Calculated properties

interstitial H near the interface of HfO2/SiO2 on Si(001), 0.5 Å into the amorphous SiO2 from interface 4, the lower (001) face of Si against SiO2, bonded to 1 O at charge +1, bonded to 1 Si at charge -1, Fermi level at the VBM of Si, against H2 molecules by HISS (remark: one site in one model; its depth differs with its charge; not checked against measurements) → formation energy of the +1 charge state 0.17 eV, formation energy of the -1 charge state 1.54 eV
HfZrO4 (space group #7), F(O)–Ga(Hf) pair, polar orthorhombic phase, Hf and Zr in alternate (001) planes, charge -1, spin 1/2, on the O site with 2 Hf and 1 Zr at a mean 2.11 Å, about C1 symmetry, nucleus: O with 1 Ga at 1.98 Å, 2 Zr at 2.15 to 2.21 Å and 1 Hf at 2.21 Å, 1.98 Å from the atom with the most spin by r²SCAN on HSE06 geometries (remark: this charge is never the stable one; in a test radical the isotropic part was over 25% off the all-electron value) → isotropic part of the ¹⁷O hyperfine tensor -74.3 MHz, electron–nuclear dipolar coupling constant T for ¹⁷O (A∥ = A_iso + 2T) -7.31 MHz
AlN, Zn(Al)–Zn(Al) pair, charge +1, spin 3/2, about Cs symmetry, nucleus: Zn with 4 N at 1.93 to 2.17 Å, part of the defect, 2.17 Å from the atom with the most spin, mean of 2 alike by PBEsol on HSE06 geometries → zinc-67 nuclear quadrupole coupling constant (NQCC) 33.2 MHz, site spin magnetisation (Voronoi-cell integration) 0.118 electrons
β-Ga2O3, C(O)–Si(Ga) pair, charge 0, spin 1/2, on the Ga site with 4 O at a mean 1.84 Å and the O site with 3 Ga at a mean 1.87 Å, about C1 symmetry, nucleus: Ga with 3 O at 1.86 to 1.91 Å and 1 C at 1.89 Å, 1.89 Å from the atom with the most spin by r²SCAN on HSE06 geometries → nuclear quadrupole coupling constant (NQCC) of gallium-69 -41.8 MHz, site spin magnetisation (Voronoi-cell integration) 0.007 electrons
reaction of HCl with the titanium silicate model compound TiF3-OSi(OH)3 to break the Ti–O bond under aqueous conditions, reactants plus 3 explicit H2O, preformed etchant complex conc. 1 M, incoming group attaches to the metal first by ωB97M-V/SMD//B3LYP-D4 (remark: this method missed its lab check; includes the metal's uptake of water; the metal may hold too few waters; forms with a further bridge, which can be much lower, were left out) → ΔE_el(separated reactants → reactant complex) -104.3 kJ mol⁻¹, electronic energy of TS1 (Ti–Cl bond formation) relative to the isolated reactants -67.7 kJ mol⁻¹, electronic energy of the first intermediate (bond intact, new non-water ligand on the metal) relative to the separated reactants -99.4 kJ mol⁻¹, electronic energy of the second transition state (hydrogen transfer) with respect to the isolated reactants -83.6 kJ mol⁻¹, electronic energy of the second intermediate (bond intact, new non-water ligand on the metal) relative to separated reactants -90.7 kJ mol⁻¹, electronic energy ΔE of the product complex referenced to the free reactants -97.9 kJ mol⁻¹
NH3(a) → NH2(a) + H(a) on the Mo(321) surface with a preadsorbed bromine density of 7.2 atoms/nm², 1.11 nm² surface supercell by r²SCAN+rVV10//rev-vdW-DF2 (remark: the same calculation in rev-vdW-DF2 missed its lab check on clean surfaces' barriers; any barrier to entering the layer is left out) → apparent activation energy relative to the gas-phase reactant -0.30 eV
a-In-Ga-O (cation ratio In:Ga = 3:1), In atom (bonded to 5 O; 3.80 Å from the defect) at interstitial H (charge +1; as a hydroxyl; nearest metals In at 2.5 Å, In at 2.7 Å, In at 2.9 Å, In at 3.0 Å and In at 3.1 Å) by LAK on r²SCAN geometries (remark: such values missed their lab check, which had only other elements; a learned potential made the glass) → C_Q(¹¹⁵In) -247 MHz
CCHCC(O)CH2CH2CC* → CCCH2CH2CO* + CCHC* on Ir(100) by RPBE//rev-vdW-DF2 → E_a from the adsorbed reactant 1.01 eV
HfO2(001) (monoclinic, clean surface), surface Hf atom (bonded to 5 O, and to F of the adsorbate; 0.9 Å below the adsorbate-free surface's top heavy atom; one of 3 alike) beside reacted ClF3 (split into ClF (on O) and 2 × F (on Hf)), adsorption density 0.95 nm⁻² by PBEsol ΔSCF on r²SCAN+rVV10 geometries (remark: its lab check passed, but had no case like this; the surface is metastable, as it has a lower form; its calibration, in a metal, may not carry over; other products may be lower; less sure for a transition metal in a compound) → E_B(Hf 4f7/2) (adsorbate-free surface E_vac = 0, calibrated to one experimental line) 21.95 eV
earliest first-order saddle point in the aqueous OH⁻ cleavage of the Si-Si linkage of Si(OH)3-SiF3, a cluster representing silicon, 3 further explicit waters, etchant at 1 mol/L, associative path; at this point: Si-O forms and 2 H transfers by ωB97M-V/SMD//B3LYP-D4 → Si–Si(leaving group) Wiberg bond index 0.78, partial charge on the central Si from IAO population analysis 1.50 e, IAO-derived partial atomic charge on the Si being displaced 1.54 e, Wiberg index for the partially formed Si-O bond 0.24
gaseous Se(NH2)(OtBu)⁺, doublet, cation of: amido(tert-butoxo)selenium by ωB97X-D3(BJ) → zero-point vibrational energy (ZPVE) 4.139 eV
O vacancy with Mg in place of Hf beside it near the interface of amorphous HfO2 on amorphous In2O3, 0.6 Å into the a-In2O3 from interface 1 by HSE06 hybrid DFT (remark: one site in one model; a metastable level; the glass itself may hold the carrier; involves a charge at which the stack's own anions bond to each other; this method missed its lab check) → (+2/+1) charge transition level above the VBM of amorphous In2O3 1.75 eV